We ran GGA-PBEsol on ScAu2 (Fd-3m) (remark: without LO-TO splitting) and found that its top optical phonon is 240 cm-1.